Simulation summary

* Ag1 F6 Na1 Tl2 (R3), O(F) center (2-fold site), 1 out of 18: r2SCAN net spin magnetisation per cell 1 μ_B, highest spin magnetic moment among all atomic sites 0.479 μ_B
* Ge1 Pd3(010) surface (Pnma), 11.6 Å thick layer: PET-OMat-S (machine-learned potential) γ_surf 1.36 J m⁻²
* Nb3WS8 (Cm), V substituting for Nb (site 2 of 3), 1 in 9: rVV10 lattice parameter a 5.757 angstrom, lattice parameter b 3.324 angstrom, c 24.48 angstrom, mean dopant-site bond length (CN = 6) 2.428 angstrom, per-atom volume change ΔV/V0 -0.589 %
* Ga4AlAsSb4 (Cm), (010) surface, 6.4 Å film: LDA (remark: doubtful: it includes the strain energy of another functional's geometry) γ_surf 0.72 J m⁻²
* Pb2CdSTe2 (P-3m1), (11-20) surface, 4.3 Å film: r2SCAN electron affinity χ 3.66 eV
* BaSrCu2Si2, (11-20) film, about 8 Å thick: vdW-DF3-opt2 WF 3.42 eV
* Hg2 Se1 Te2 Zn1(010) surface (Cm), 8.8 Å thick layer: PET-OMat-S+D3(BJ) (machine-learned potential) γ_surf 0.32 J m⁻²
* Ir3 Rh5(110) surface (P4/mmm), 7.6 Å thick layer: HSE06 near-Fermi-level density of states (DOS, window half-width ≈ 0.2 eV) 1.240 states/eV per atom
* Al4 In3 Mg1 Sr2 (P-4m2), Ga(Al) center (site 1 of 3), 1 out of 16: TM (remark: doubtful: it includes the strain energy of another functional's geometry) substitutional energy -0.27 eV
* Ca2PtAs2 (C2/m): r²SCAN-L (remark: doubtful: it includes the strain energy of another functional's geometry) ΔEf -1.05 eV/atom
* Pd3Ni4 (R3m), Mn substituting for Ni (site 4 of 4), 6.25% Mn: PBEsol near-Fermi-level density of states (DOS, window half-width ≈ 0.4 eV) 1.432 states/eV per atom, spin polarization P close to the Fermi level -51.95 %, net spin magnetisation per cell 17.71 μ_B, highest spin magnetic moment among all atomic sites 3.470 μ_B
* Ga1 In1 Sb2 (C222), Cd(In) center, 1 out of 8: r2SCAN lattice parameter a 3.235 angstrom, lattice parameter b 7.881 angstrom, c 7.994 angstrom, mean dopant-site bond length (CN = 6) 3.071 angstrom, per-atom volume change ΔV/V0 -0.454 %